Calculated properties

## tungsten disulfide (WS₂) [No. 194], tellurium substituting for sulfur, 1 in 16
PBE+D3(BJ) results
substitution energy: 1.5 eV

## MgZn4SSe4 [R3m], B substituting for Zn (site 2 of 4), 1 in 12
PET-OMat-S (machine-learned potential) results
substitution energy: 3.4 eV